First-principles data

Q: What does Stillinger-Weber (force field) give for HgCd5S3Se3 in Pm, #6?
A: The elastic Debye temperature is 266.6 K.

Q: What does PBEsol give for SnSiO4 in C2, #5?
A: The elastic Debye temperature is 252.6 K.

Q: What does RPBE give for HgZn3Te4 in P-43m, #215?
A: The elastic Debye temperature is 176.6 K.

Task: estimate the MACE-MPA-0 (machine-learned potential) result for Mg4SnSi3N8 in P3m1.
Answer: elastic Debye temperature 530.8 K

Task: estimate the PBE result for HfGeN2O in Cc.
Answer: elastic Debye temperature 310.7 K

Q: What does PBEsol give for HfMoN2 in P-6m2?
A: The elastic Debye temperature is 504.1 K.

Task: estimate the MACE-MPA-0+D3(BJ) (machine-learned potential) result for GaInAl2O6 in R3, #146.
Answer: elastic Debye temperature 664.5 K

Task: estimate the PBEsol result for ScAlO3 in R3c.
Answer: elastic Debye temperature 779.8 K